Crystal	Symmetry	Functional	Result
HfTa2Si2	P4/mbm	r2SCAN	imaginary part of the interband dielectric function at 0.5 eV 48; imaginary part of the interband dielectric function at 0.75 eV 49; imaginary part of the interband dielectric function at 1 eV 41; imaginary part of the interband dielectric function at 1.25 eV 33; imaginary part of the interband dielectric function at 1.5 eV 29; imaginary part of the interband dielectric function at 2 eV 24
Mg3RhIn3	P6_3/mmc	r2SCAN	imaginary part of the interband dielectric function at 0.5 eV 72; imaginary part of the interband dielectric function at 0.75 eV 54; imaginary part of the interband dielectric function at 1 eV 46; imaginary part of the interband dielectric function at 1.25 eV 41; imaginary part of the interband dielectric function at 1.5 eV 27; imaginary part of the interband dielectric function at 2 eV 21
Cu4ZnGe	Cmcm	r2SCAN	imaginary part of the interband dielectric function at 0.5 eV 135; imaginary part of the interband dielectric function at 0.75 eV 60; imaginary part of the interband dielectric function at 1 eV 36; imaginary part of the interband dielectric function at 1.25 eV 25; imaginary part of the interband dielectric function at 1.5 eV 21; imaginary part of the interband dielectric function at 2 eV 14
Ta3WMn2	P4/mmm	r2SCAN	imaginary part of the interband dielectric function at 0.5 eV 20; imaginary part of the interband dielectric function at 0.75 eV 32; imaginary part of the interband dielectric function at 1 eV 35; imaginary part of the interband dielectric function at 1.25 eV 31; imaginary part of the interband dielectric function at 1.5 eV 30; imaginary part of the interband dielectric function at 2 eV 30
Ti2PdIn	P4/mmm	r2SCAN	imaginary part of the interband dielectric function at 0.5 eV 75; imaginary part of the interband dielectric function at 0.75 eV 41; imaginary part of the interband dielectric function at 1 eV 26; imaginary part of the interband dielectric function at 1.25 eV 19; imaginary part of the interband dielectric function at 1.5 eV 20; imaginary part of the interband dielectric function at 2 eV 15
Ti5Sn3As	P6_3/mcm	r2SCAN	imaginary part of the interband dielectric function at 3 eV 16; imaginary part of the interband dielectric function at 5 eV 12
BaLaMg4Pt2	Amm2	r2SCAN	imaginary part of the interband dielectric function at 3 eV 9.2; imaginary part of the interband dielectric function at 5 eV 4.7
Mg3Al4	R-3m	r2SCAN	imaginary part of the interband dielectric function at 3 eV 7.0; imaginary part of the interband dielectric function at 5 eV 1.3
Ba2MgZn4Si3	P-4m2	r2SCAN	imaginary part of the interband dielectric function at 0.5 eV 28; imaginary part of the interband dielectric function at 0.75 eV 17; imaginary part of the interband dielectric function at 1 eV 16; imaginary part of the interband dielectric function at 1.25 eV 15; imaginary part of the interband dielectric function at 1.5 eV 19; imaginary part of the interband dielectric function at 2 eV 20
Ca2RhGa6	C2/m	r2SCAN	imaginary part of the interband dielectric function at 0.5 eV 47; imaginary part of the interband dielectric function at 0.75 eV 42; imaginary part of the interband dielectric function at 1 eV 51; imaginary part of the interband dielectric function at 1.25 eV 42; imaginary part of the interband dielectric function at 1.5 eV 31; imaginary part of the interband dielectric function at 2 eV 27
Ba3Ir2Zn7	I4/mmm	r2SCAN	imaginary part of the interband dielectric function at 0.5 eV 61; imaginary part of the interband dielectric function at 0.75 eV 21; imaginary part of the interband dielectric function at 1 eV 9.7; imaginary part of the interband dielectric function at 1.25 eV 5.7; imaginary part of the interband dielectric function at 1.5 eV 7.2; imaginary part of the interband dielectric function at 2 eV 6.7
CrB-type YGe	Cmcm	r2SCAN	imaginary part of the interband dielectric function at 3 eV 15; imaginary part of the interband dielectric function at 5 eV 9.8
CoRhPt6	P4/mmm	r2SCAN	imaginary part of the interband dielectric function at 3 eV 13; imaginary part of the interband dielectric function at 5 eV 5.1
Zr2Pd9Au	P4/mmm	r2SCAN	imaginary part of the interband dielectric function at 3 eV 16; imaginary part of the interband dielectric function at 5 eV 7.4
SrCu5Ga2	Immm	r2SCAN	imaginary part of the interband dielectric function at 0.5 eV 90; imaginary part of the interband dielectric function at 0.75 eV 48; imaginary part of the interband dielectric function at 1 eV 42; imaginary part of the interband dielectric function at 1.25 eV 35; imaginary part of the interband dielectric function at 1.5 eV 24; imaginary part of the interband dielectric function at 2 eV 7.7
SrLa2MgIr	P4/mmm	r2SCAN	imaginary part of the interband dielectric function at 3 eV 8.3; imaginary part of the interband dielectric function at 5 eV 5.3
IrB3	P63/mmc	r2SCAN	imaginary part of the interband dielectric function at 3 eV 6.7; imaginary part of the interband dielectric function at 5 eV 6.1
Ca2Rh2Ge	C2/c	r2SCAN	imaginary part of the interband dielectric function at 0.5 eV 50; imaginary part of the interband dielectric function at 0.75 eV 33; imaginary part of the interband dielectric function at 1 eV 23; imaginary part of the interband dielectric function at 1.25 eV 24; imaginary part of the interband dielectric function at 1.5 eV 21; imaginary part of the interband dielectric function at 2 eV 18
IrGa3	Cmcm	r2SCAN	imaginary part of the interband dielectric function at 3 eV 20; imaginary part of the interband dielectric function at 5 eV 12
LaMgPd4Sb2	R-3m	r2SCAN	imaginary part of the interband dielectric function at 0.5 eV 34; imaginary part of the interband dielectric function at 0.75 eV 34; imaginary part of the interband dielectric function at 1 eV 20; imaginary part of the interband dielectric function at 1.25 eV 28; imaginary part of the interband dielectric function at 1.5 eV 22; imaginary part of the interband dielectric function at 2 eV 11
ScZr3Pd12	P4/mmm	r2SCAN	imaginary part of the interband dielectric function at 3 eV 18; imaginary part of the interband dielectric function at 5 eV 8.0
Cu3SbSe4	P-43m	r2SCAN	imaginary part of the interband dielectric function at 3 eV 8.2; imaginary part of the interband dielectric function at 5 eV 7.9
YMg11Rh	C2/m	r2SCAN	imaginary part of the interband dielectric function at 3 eV 9.3; imaginary part of the interband dielectric function at 5 eV 2.3
Mg4Pt2Au3	C2/m	r2SCAN	imaginary part of the interband dielectric function at 3 eV 9.2; imaginary part of the interband dielectric function at 5 eV 4.6